| Crystal | Symmetry | Case | Method | Remark | Result |
|---|---|---|---|---|---|
| triclinic TiGeSi2N4O2 | P1 | - | HSE | - | calculated band gap 4.19 eV |
| SnMgO2 | P21/m | Sb substituting for Sn, 1 in 8 | WC | doubtful: it includes the strain energy of another functional's geometry | substitution energy E_sub 1.49 eV |